crystal & symmetry & system & functional & remark & result \\
\hline
reaction HfCl$_2$Br$_2$(g) + e⁻ → HfCl$_2$Br(g) + Br⁻(g) & - & - & PBE0-D3(BJ)//ωB97X-D3(BJ) & not checked against measurements & thermochemical onset at 0 K 1.25 eV \\
amorphous InGaZnO$_4$ quenched at 3 K/ps & - & O atom (bonded to 1 In, 1 Ga and 1 Zn; 2.80 Å from the defect) at an O vacancy holding two H (charge 0; as two H on metals; the missing O was bonded to 1 In, 1 Ga and 2 Zn; nearest metals Ga at 1.9 Å, Zn at 2.2 Å, In at 2.4 Å, Zn at 2.5 Å and Ga at 3.5 Å) & r²SCAN & not checked against measurements; a learned potential made the glass; with the core hole its sign may differ & initial-state oxygen 1s core-electron binding energy minus its mean value in the film without defects -0.49 eV; initial-state O 1s core-level shift (CLS) from the same atom's binding energy in the pristine structure -0.26 eV \\
β-trisilicon tetranitride & - & native nitrogen interstitial ($\mathrm{N_{i}}$), total magnetic moment 1 μB for q = +2 and 0 μB for q = +1 & HISS & such barriers missed their lab check, and real ones can be far lower & hole capture barrier E$_b$ (classical, CCD, initial charge state q = +1) 0.26 eV \\
clean W(110) & - & inhibitor layer of phenol (bound by phenol → C6H5O* + ½ H2), in-plane cell area 1.48 nm², areal density of 0.7 molecules/nm² & r²SCAN+rVV10 & - & fraction of the surface shadowed by the molecules' van der Waals spheres 0.25; widest opening diameter 8.3 Å; mean h$_{top}$ of the molecules, measured from the surface 2.8 Å \\
gaseous V(OH)2⁻ & - & triplet, anion of: dihydroxovanadium & r²SCAN-D4//ωB97X-D3(BJ) & a ground state's spin is unsure & quintet-state electronic energy with respect to the triplet state -0.06 eV \\
clean Mo(110) & - & C atom (bonded to H and 2 C, and to 2 Mo of the surface; one of 2 alike) of intact adsorbed pyrrole, adsorbed at a surface density of 0.89 × 10¹⁴ per cm² & r²SCAN on r²SCAN+rVV10 geometries & - & ground-state Bader charge of C -0.33 e; QTAIM charge of C in the presence of the core hole, including the hole's charge -1.20 e; gain in QTAIM electron population of the adsorbate due to the core hole (exaggerates the charge transfer) 0.82 \\
surface-fluorinated monoclinic HfO$_2$($\bar{1}$11) (F coverage: 18.3 atoms/nm²) & - & etch step *HfF5 + HCl(g) → *HfF5-Cl + H (on 1 F) (HCl splitting its H-Cl bond), 1.31 nm² surface cell & HSE06-D3(BJ)//r²SCAN+rVV10 & not checked against measurements; the surface is metastable, as it has a lower form & reactant adsorption energy before reaction (negative means binding) -0.35 eV \\
tantalum mononitride & P$\bar{6}$m2 & freestanding (11$\bar{2}$0) thin film (t = 0.73 nm), 5-layer slab & PBEsol on rescaled r²SCAN geometries & functionals differ widely on its moments & maximum atomic magnetic moment 0.14 μB; algebraically smallest magnetic moment on any atom (largest moment defined as positive) -0.14 μB; sum of local magnetic moments per 10-atom cell 0.00 μB \\
alpha-quartz silicon dioxide & - & fluorine–phosphorus defect pair (FO–PSi), charge -1, spin 1/2, about C1 symmetry, nucleus: O with 2 Si at 1.59 to 1.71 Å, 2.98 Å from the atom with the most spin & DD-PBE0 on HSE06 geometries & this charge is never the stable one & isotropic hyperfine parameter a for ¹⁷O -57.5 MHz; oxygen-17 anisotropic hyperfine constant b, defined by A∥ = a + 2b -3.13 MHz; ¹⁷O C$_Q$ -5.75 MHz; spin-up minus spin-down electron count in the atom's Voronoi cell 0.027 electrons \\
Si(100)-(2×1), with one OH and one H on each dimer, and every OH on the same side of the row & - & surface Si atom (bonded to H and 2 Si, and to C of the adsorbate; 1.4 Å below the adsorbate-free surface's top heavy atom) beside reacted C2H4 (inserted into a surface Si-Si bond), coverage 0.85 per nm² & r²SCAN+rVV10 & other products may be lower & r(Si-H) 1.50 Å; smallest bond length d(Si–Si) 2.35 Å; longest Si–Si bond 2.36 Å; Si–C bond length to the adsorbate 1.90 Å \\
clean Rh(111) & - & surface Rh atom (bonded to 9 Rh, and to Al of the adsorbate; level with the adsorbate-free surface's top heavy atom) beside intact adsorbed AlCl3, adsorbed at a surface density of 1.01 × 10¹⁴ per cm² & r²SCAN ΔSCF on r²SCAN+rVV10 geometries & its lab check passed, but had no case like this; at best metastable, as a reacted form is lower & Rh 3d5/2 XPS peak position on a Fermi-referenced binding-energy scale calibrated with one measured line 306.84 eV; Rh 3d5/2 core-level shift with respect to the substrate line -0.38 eV; initial-state component of the Rh 3d5/2 binding energy shift with respect to the substrate line -0.55 eV; final-state contribution to the Rh 3d5/2 core-level shift relative to the substrate peak 0.17 eV \\
amorphous 10:1:1 indium-gallium-zinc oxide & - & O atom (bonded to 4 In at 2.11 to 2.36 Å), defect-free, melt-quenched sample 4 & HSE06 on r²SCAN geometries & such values missed their lab check; a learned potential made the glass & ¹⁷O C_Q 2.75 MHz \\
Co at the Mo(110)/β-Si$_3$N$_4$(0001) coincidence interface & - & solute replacing Mo, d = 1.0 Å from the interface plane, solute density 1/1.05 nm⁻², coincidence cell 15:2, twist 19.5°, ε(Si$_3$N$_4$) = 3.6%, 1.5% & r²SCAN & not checked against measurements; an idealized interface, with no sites tried inside the Si3N4 & segregation energy ΔE$_{seg}$ from a bulk Mo substitutional site (negative if bound) -0.39 eV \\
RuCp2 adsorbed on Ru(0001) precovered with 7.5 H per nm² & - & surface cell area 1.59 nm² & r²SCAN+rVV10//rev-vdW-DF2 & the same calculation in rev-vdW-DF2 missed its lab check on clean surfaces & ΔE$_{ads}$ (negative for stable adsorption) -1.37 eV; adsorption energy penalty vs. the clean surface (positive = weaker binding) 0.09 eV \\
Mg-Hf co-doped wurtzite AlN with 8.33% Mg and 8.33% Hf on the cation sites & - & (0001)-oriented film at -3% biaxial strain, single Al$_{40}$Mg$_4$Hf$_4$N$_{48}$ special quasirandom structure & r²SCAN+rVV10 & - & Q$_{Bader}$(Al), mean 2.50 e; Q$_{Bader}$(Mg), mean 1.69 e; Q$_{Bader}$(Hf), mean 2.30 e; Q$_{Bader}$(N), mean -2.42 e \\
[Ru(C$_5$H$_5$N)(H$_2$O)$_5$]³⁺ complex in water & - & octahedral, doublet, ligand bound by 1 ring N; ligand, in any protonation state: pyridine & B3LYP-D4/C-PCM with no outer waters & - & highest harmonic frequency 3789 cm⁻¹ \\
amorphous In-Ga-O with In:Ga = 3:1 & - & Ga atom (bonded to 4 O; 3.98 Å from the defect) at interstitial H (charge -1; as a hydroxyl; nearest metals In at 2.5 Å, In at 2.7 Å, In at 2.7 Å, In at 2.7 Å and In at 2.8 Å) & LAK on r²SCAN geometries & such values missed their lab check; a learned potential made the glass; it may ionize in a larger cell; metals trap two of the electrons, and in HSE06 such forms are almost never as stable as charge +1 & ⁷¹Ga quadrupolar coupling constant C_Q -18.1 MHz \\
hafnium zirconate & Pc & nitrogen–silicon defect pair (NO–SiHf), polar orthorhombic phase, Hf and Zr in alternate (001) planes, charge -1, on the O site with 2 Hf at 2.12 to 2.24 Å and 2 Zr at 2.15 to 2.26 Å, atom: N with 1 Si at 1.67 Å, 2 Zr at 2.21 to 2.27 Å and 1 Hf at 2.23 Å, part of the defect & r²SCAN & - & ground-state Bader charge of N -1.93 e \\
reaction MoO$_2$Cl$_2$(g) → MoOCl$_2$(g) + O(g) & - & - & ωB97M-V//ωB97X-D3(BJ) & not checked against measurements; unsure, as CCSD(T) disagrees & BDE at 0 K 5.75 eV \\
an adlayer of CH on Si-terminated HfSi(210) (axes b < c < a) & - & 1.07 nm² cell & r²SCAN+rVV10//rev-vdW-DF2 & not checked against measurements & average formation energy per adsorbed species at 11.2 per square nanometre, relative to CH$_4$ and H$_2$ in the gas phase 1.68 eV \\
H_1 on Cu(111) & - & - & RPBE & not checked against measurements & E$_{ads}$ (vs. isolated atom, negative = bound) -2.351 eV \\
transition state of the gas-phase oxidative addition WCp2 + SiH2Cl2 → WH(SiHCl2)Cp2 & - & triplet channel & ωB97X-D3(BJ) & - & breaking silicon–hydrogen bond distance 1.68 Å; Si–H Mayer BO (bond being broken) 0.52; d(W–Si) of the forming bond 2.51 Å; MBO(W···Si) for the bond being formed 0.74; d(W–H) of the forming bond 2.00 Å; MBO(W···H) for the bond being formed 0.36 \\
free-standing (0001)-cut membrane of corundum-structured Al$_2$O$_3$ (R$\bar{3}$c) comprising 8 cationic layers & - & indexed using lattice parameters 4.8, 4.8 and 13.0 Å, applied biaxial strain of +2%, nothing adsorbed & r²SCAN+rVV10 & not checked against measurements & surface energy per unit area (mean of both faces, relative to the equally strained crystal) 1.90 J/m2; energy relative to the bulk α (corundum, R-3c) phase without strain 332.4 meV per cation; energy of the equally strained crystal that it was cut from relative to the bulk α (corundum, R-3c) phase without strain 31.6 meV per cation; absolute vacuum-level difference between the two surfaces 0.01 eV \\
regular Si-O bond near the interface of HfO2/SiO2 on Si0.75Ge0.25(001) strained to Si & - & 0.5 Å into the amorphous SiO2 from interface 1, the upper (001) face of Si0.75Ge0.25 against SiO2, total charge 0, reaction: Si-O + H2O → Si-OH + H-O & HISS & one path at one site in one model; may include a change elsewhere in the stack; not checked against measurements & energy change from the isolated neutral site and gaseous H$_2$O to the initial state -1.59 eV; transition-state energy relative to the isolated neutral site and gas-phase H$_2$O 1.25 eV \\